{"compound": "amorphous InGaZnO4 (cooled at 270 K/ps)", "system": "hydroxyl's O at interstitial H (charge +1)", "method": "r2SCAN with a full core hole", "remark": "such values missed their lab check; a learned potential made the glass; some sites include a lasting rearrangement of the glass", "O K-edge XANES onset shift vs. the same atom without the defect (max of 36 sites) [eV]": 2.63, "SD (1σ) of the shift in O K-edge XANES onset energy over 36 sites [eV]": 0.42, "mean shift of the O K-edge absorption onset for the 7 sites coordinated by 2 In and 1 Zn, relative to the same atom in the defect-free structure [eV]": 1.86, "mean shift of the O K-edge absorption onset for the 4 sites coordinated by 1 In and 1 Ga, relative to the same atom in the defect-free structure [eV]": 2.06, "average defect-induced shift in the absorption onset of the O K edge, same atom with and without the defect, for the 6 absorbing sites bonded to 1 In, 1 Ga and 1 Zn [eV]": 1.87, "mean shift of the O K-edge absorption onset for the 6 sites coordinated by 1 In and 2 Zn, relative to the same atom in the defect-free structure [eV]": 1.78}